Calculations on interstitial N in the Σ5 (310)[001] symmetric tilt GB of CaF2-structured NiSi2 (most favorable interstitial site, 1 solute per 0.92 nm² of boundary) with r2SCAN (remark: not checked against measurements) yield a segregation energy, E_seg, with the solute at an interstitial site in bulk NiSi2 as reference (negative for attraction) of -1.81 eV.

Calculations on interstitial C at the metastable form of the coincidence interface of Si-terminated NiSi2(111) with N-terminated TiN(111) (most stable interstitial site, one solute atom per 0.88 nm², matched at 7:12 surface cells, rotated by 10.9°, TiN strained by -2.8% and -2.8%) with r2SCAN (remark: not checked against measurements; an idealized interface, with no sites tried inside the TiN; the clean interface may be only metastable) yield a segregation energy, E_seg, with the solute at an interstitial site in bulk NiSi2 as reference (negative for attraction) of -2.33 eV.

Calculations on interstitial B at the metastable form of the coincidence interface of Si-terminated NiSi2(111) with O-terminated α-quartz SiO2(0001) (one solute atom per 0.88 nm², matched at 7:4 surface cells, rotated by 19.1°, SiO2 strained by 2.4% and 2.4%) with RPBE (remark: not checked against measurements; an idealized interface, with no sites tried inside the SiO2; the partner has distorted; the clean interface may be only metastable) yield a segregation energy at the most stable site, relative to an interstitial site in bulk NiSi2 (negative = favourable) of -3.02 eV.